monoclinic C5H4N2Se2 (space group P2_1/m) by HSE06+D3(BJ) (remark: doubtful: it includes the strain energy of another functional's geometry) => E_form 0.12 eV per atom
orthorhombic In2CuMnS4 (space group Amm2) by DFT-PBEsol => E_form -0.43 eV per atom